Calculated properties

Within PBEsol on rescaled r2SCAN geometries, a substrate-free layer, 0.78 nm thick, parallel to the (111) plane of cubic RuAl [Pm3̄m] (9 atomic layers, both faces Al-terminated, with 6.5 O atoms/nm² adsorbed in an ordered layer on the top face, 300 K, current along [1-21]) (remark: not checked against measurements) is found to have a ballistic conductance per unit width of 5.48 G₀/nm, a ballistic conductance per unit area of 0.549 ×10¹⁵ S/m², a per-area ballistic conductance ratio (G/A)/(G/A)_bulk of 0.400, an electrical conductivity normalized to the bulk value for the same constant relaxation time of 0.216 and a ballistic conductance normalized to the clean-film value in the same crystallographic direction of 1.03.